[r2SCAN] SrAl2O4 in Ama2, No. 40: mass density = 3.54 g/cm3